Simulation summary

Task: estimate the r2SCAN+rVV10 result for cubic lithium(110) on a hexagonal titanium diboride (101̄1) substrate.
Answer: interfacial work of separation 2.39 J/m², minimum distance across the interface d_min 2.25 Å and V_CPD -1.27 eV